{"compound": "interstitial O at the CoAl(110)/Si-terminated 3C-SiC(111) interface", "system": "one solute atom per 0.90 nm², matched at 8:11 surface cells, rotated by 12.4°, SiC strained by 3.1% and -3.3%", "method": "DFT-r2SCAN", "remark": "this method missed its lab check; an idealized interface, with no sites tried inside the SiC; may not be fully relaxed; the host has moments that may be an artifact; the interface was relaxed in a higher electronic state", "Rice-Wang embrittlement energy per solute atom, signed negative for embrittlers and positive for cohesion enhancers, solute ending up on the CoAl fracture surface [eV]": 0.58, "shift in the work of separation per unit interface area due to segregation, for cleavage leaving the solute on CoAl [J m-2]": 0.10}
{"compound": "HF2⁻-induced splitting of SiH(GeH3)(SiH3)-GeH3 (SiGe model cluster) at its Si–Ge bond under aqueous conditions", "system": "3 further explicit waters, etchant at 1 mol/L, an alternative to the lowest path found, associative path", "method": "r2SCAN-D4/SMD//B3LYP-D4", "remark": "this method missed its lab check; ωB97M-V's barriers for Ge and SiGe are far above those from measured etch rates", "Δ‡G at 25 °C (greatest increase from the reactants or any preceding local minimum) [kJ/mol]": 105.4}
{"compound": "RuB2", "space_group": "Pmmn", "system": "r2SCAN structure, axes a < c < b", "method": "DFT-r2SCAN", "average carrier speed at the Fermi level [×10⁵ m/s]": 5.34}
{"compound": "bond scission in a free GaCl2(PH3) molecule to form GaCl2 and PH3", "method": "ωB97M-V//ωB97X-D3(BJ)", "remark": "not checked against measurements", "ΔE_diss(0 K) [eV]": 0.41}
{"compound": "H-terminated Si(001)-(2×1) apart from the reaction site, with one subsurface As atom directly below the reaction site", "system": "reaction Ge2H6(g) → GeH3* + GeH3* (dissociative adsorption) at the two atoms of one dimer (bare Si and bare Si), 2.36 nm² cell", "method": "rev-vdW-DF2//r2SCAN+rVV10", "remark": "r2SCAN+rVV10 missed its lab check on barriers", "transition-state energy relative to the adsorbed state [eV]": 0.68, "transition-state energy relative to the separated reactants [eV]": 0.26, "reverse activation energy [eV]": 1.95, "ΔE‡_overall, largest rise from any state to a subsequent one [eV]": 0.68}
{"compound": "cyclo[CCCHCHCH] adsorbed on Ni/Si-terminated NiSi(111) precovered with 13.0 Si per nm²", "system": "1.16 nm² cell", "method": "r2SCAN+rVV10//rev-vdW-DF2", "remark": "the same calculation in rev-vdW-DF2 missed its lab check on clean surfaces; an adsorbed state may be short-lived", "change in adsorption energy relative to the clean surface (positive = weaker binding) [eV]": 0.31}
{"compound": "one extra Ca atom in carbon-doped silicon oxide (SiCOH) with a 1:3 methyl-to-Si ratio", "system": "charge +2, mean over cells' lowest sites", "method": "DFT-r2SCAN", "remark": "the glass is a bond-switching model", "QTAIM charge of Ca [e]": 1.69, "total magnetic moment [Bohr magnetons]": 0}
{"compound": "β-Si3N4(0001) surface with OH and NH densities of 6.0 and 6.0 nm⁻², respectively", "system": "reaction O-H* + Ru(tmm)(CO)3 → O-Ru(CO)3(tmm·H)* (Ru(tmm)(CO)3 = tricarbonyl(trimethylenemethane)ruthenium) at a full inhibitor layer of bis(dimethylamino)dimethylsilane (bound by SiMe2(NMe2)2 + H* → SiC4H12N* + C2H7N; 2.0 per nm²), 1.50 nm² cell", "method": "ωB97M-V//r2SCAN+rVV10", "remark": "not checked against measurements; a structure isn't fully relaxed; from a constrained structure, not a true saddle; the slab has a lower form", "transition-state energy relative to the separated reactants [eV]": 3.63, "ΔE‡ (from the adsorbed state) [eV]": 4.04, "shift of the transition-state energy by the inhibitor, inhibited less uninhibited surface, each at its best site [eV]": 2.80}